NaAgTe [F-43m]; r2SCAN+rVV10; density 5.37 g/cm^3; formation energy ΔEcp relative to the most competing phases 88 meV atom⁻¹; cohesive energy per atom 2.82 eV atom⁻¹
tetragonal K3Sc2V2F13 [I4/mmm]; r2SCAN+U; density 3.43 g/cm^3; formation energy ΔEcp relative to the most competing phases 40 meV atom⁻¹
PaO2Cl [Cmcm]; r2SCAN+rVV10; density 6.35 g/cm^3; formation energy ΔEcp relative to the most competing phases -28 meV atom⁻¹; cohesive energy per atom 6.88 eV atom⁻¹
defect chalcopyrite CdIn2Te4 [I-4]; r2SCAN+rVV10; density 5.73 g/cm^3; formation energy ΔEcp relative to the most competing phases -20 meV atom⁻¹; cohesive energy per atom 2.85 eV atom⁻¹; vs experiment: density 5.9 g/cm³ (defect chalcopyrite)
trigonal Ba2CuAuAs2 [P-3m1]; HSE06; density 7.12 g/cm^3
cubic CrO [Pm-3m]; r2SCAN+U; density 5.37 g/cm^3; formation energy ΔEcp relative to the most competing phases 368 meV atom⁻¹; N(EF) 0.17 per eV per atom
trigonal CsPb2RhO6 [P-31m]; r2SCAN+rVV10; density 6.24 g/cm^3; cohesive energy per atom 4.21 eV atom⁻¹
rhombohedral Rb2Pt3Te4 [R-3m]; r2SCAN; density 6.66 g/cm^3; formation energy ΔEcp relative to the most competing phases 33 meV atom⁻¹; cohesive energy per atom 3.77 eV atom⁻¹
Mn2HfSn [Fm-3m]; r2SCAN; density 9.85 g/cm^3; formation energy ΔEcp relative to the most competing phases 80 meV atom⁻¹; cohesive energy per atom 4.16 eV atom⁻¹; N(EF) 0.72 per eV per atom
Ruddlesden–Popper K2SrTa2O7; r2SCAN; density 6.16 g/cm^3; formation energy ΔEcp relative to the most competing phases -63 meV atom⁻¹; cohesive energy per atom 6.28 eV atom⁻¹
chalcopyrite-type LiPN2; r2SCAN; density 2.95 g/cm^3; cohesive energy per atom 4.60 eV atom⁻¹
GdBeSi [P63/mmc]; r2SCAN; density 5.99 g/cm^3; formation energy ΔEcp relative to the most competing phases -47 meV atom⁻¹; cohesive energy per atom 4.83 eV atom⁻¹; N(EF) 0.41 per eV per atom
Lu2Y2Hf3O12 [P-1]; PBE; density 8.33 g/cm^3; formation energy ΔEcp relative to the most competing phases -2 meV atom⁻¹; cohesive energy per atom 7.40 eV atom⁻¹
monoclinic LiNi2TeO6 [Pc]; r2SCAN; density 5.69 g/cm^3; formation energy ΔEcp relative to the most competing phases 14 meV atom⁻¹; cohesive energy per atom 4.34 eV atom⁻¹
cubic KLiGeF6 [F-43m]; r2SCAN; density 3.30 g/cm^3; formation energy ΔEcp relative to the most competing phases 29 meV atom⁻¹; cohesive energy per atom 4.24 eV atom⁻¹
RbTiF5 [Imma]; r2SCAN+U; density 3.29 g/cm^3
cubic Rb2ScGaF6 [Fm-3m]; r2SCAN; density 3.69 g/cm^3; formation energy ΔEcp relative to the most competing phases 117 meV atom⁻¹; cohesive energy per atom 4.60 eV atom⁻¹
rhombohedral Rb2LiAlF6 [R-3m]; r2SCAN; density 3.93 g/cm^3; formation energy ΔEcp relative to the most competing phases -23 meV atom⁻¹; cohesive energy per atom 4.66 eV atom⁻¹
tetragonal Cs3MnCl5 [I4/mcm]; PBE; density 3.13 g/cm^3; formation energy ΔEcp relative to the most competing phases -1 meV atom⁻¹; cohesive energy per atom 3.24 eV atom⁻¹; vs experiment: density 3.3 g/cm³ (Cs3CoCl5 type, X-ray density)
hexagonal LaRh3GaGe [P-6m2]; r2SCAN; density 9.35 g/cm^3; formation energy ΔEcp relative to the most competing phases -5 meV atom⁻¹; cohesive energy per atom 5.39 eV atom⁻¹; N(EF) 0.30 per eV per atom
cubic PSBr3 [Pa-3]; r2SCAN+D4; density 3.23 g/cm^3; formation energy ΔEcp relative to the most competing phases -40 meV atom⁻¹; vs experiment: density 2.85 g/cm³ (cubic, 290 K, printed as specific gravity)
orthorhombic RbKGa2H4 [Amm2]; r2SCAN; density 2.92 g/cm^3; formation energy ΔEcp relative to the most competing phases 6 meV atom⁻¹; cohesive energy per atom 2.38 eV atom⁻¹
alpha-TeO2; r2SCAN; density 5.87 g/cm^3; formation energy ΔEcp relative to the most competing phases -63 meV atom⁻¹; cohesive energy per atom 3.71 eV atom⁻¹; vs experiment: density 5.9 g/cm³, cohesive energy 3.57 eV per atom (heats of formation)
rhombohedral SnP2S6 [R3]; r2SCAN+rVV10; density 3.04 g/cm^3; formation energy ΔEcp relative to the most competing phases -48 meV atom⁻¹; cohesive energy per atom 3.60 eV atom⁻¹
RbRhF3 [Pm-3m]; r2SCAN; density 5.32 g/cm^3; formation energy ΔEcp relative to the most competing phases 153 meV atom⁻¹; cohesive energy per atom 3.85 eV atom⁻¹; N(EF) 0.12 per eV per atom
tetragonal Mg4Mn2TiO8 [I4/mmm]; r2SCAN+U; density 4.00 g/cm^3
hexagonal Cs4Na12Ba [P-6m2]; r2SCAN; density 1.68 g/cm^3; cohesive energy per atom 1.01 eV atom⁻¹; N(EF) 0.711 per eV per atom
trigonal LiFeW3Cl12 [P312]; r2SCAN+U+rVV10; density 4.44 g/cm^3; formation energy ΔEcp relative to the most competing phases -2 meV atom⁻¹
Fe2MnAl [I4/mmm]; r2SCAN; density 6.35 g/cm^3; formation energy ΔEcp relative to the most competing phases 79 meV atom⁻¹; cohesive energy per atom 4.14 eV atom⁻¹; N(EF) 0.73 per eV per atom
orthorhombic KYZrS4 [Pmma]; r2SCAN+rVV10; density 2.92 g/cm^3; cohesive energy per atom 5.37 eV atom⁻¹
pyrite PtP2; r2SCAN+rVV10; density 9.16 g/cm^3; formation energy ΔEcp relative to the most competing phases -362 meV atom⁻¹; cohesive energy per atom 5.20 eV atom⁻¹; vs experiment: density 9.01 g/cm³ (298 K)
double perovskite Ba2CaIrO6; r2SCAN; density 6.83 g/cm^3; formation energy ΔEcp relative to the most competing phases -112 meV atom⁻¹; cohesive energy per atom 5.43 eV atom⁻¹